Formula, Symmetry, Method, Calculated minimum direct energy gap [eV], Calculated band gap including spin-orbit coupling [eV]
C₁₅H₁₂ClFN₂O₅, P1̄, HSE, 3.09, 3.09
As5 Ba8 H1, I4̄, HSE, 1.85, 1.76